First-principles data

Compound & System & Method & Mean length of its Al-N bonds to the surface (before the kick) [Å] & Bader charge of the kicked Al (before the kick) [e] & Mean Bader charge of the N bonded to it (before the kick) [e] \\
\hline
clean AlN(10$\bar{1}$0) surface & recoil ejection of Al from the surface, Al atom 0.76 Å below the topmost atom, with 4 Al-N bonds to the surface, recoil along the outward surface normal, 0.93 nm² cell, 0 K & r2SCAN & 1.88 & 2.40 & -2.35 \\